DFT results

The etch step (*O)SiF3 + HF(g) + HF(g) → *OH + HF(g) + SiF4(g) (HF breaking the last Si-O back bond, with a second HF as the proton's relay; once the site has reacted with 2 HF) on a-SiO2 with a surface fluorine concentration of 4.1 at./nm² (initial d(Si-F) = 1.56, 1.57, 1.57 Å and d(Si-O) = 1.60 Å at the reacting Si, 1.60 Å bond broken, cell area 1.45 nm²) was studied in HSE06-D3(BJ)//r2SCAN+rVV10 with a ωB97M-V cluster correction (remark: not checked against measurements; one patch of a glass that a learned potential made; one site of one small amorphous model; the surface is metastable, as it has a lower form), where its E(slab with both reactants co-adsorbed) − E(slab) − ΣE(isolated molecules) equals -0.93 eV, its ΔE_rxn with reactants and products at infinite separation equals 0.01 eV, its energy change on forming the adsorbed products from the separated reactants equals -0.51 eV and its ΔE for desorbing both volatile reaction products equals 0.52 eV.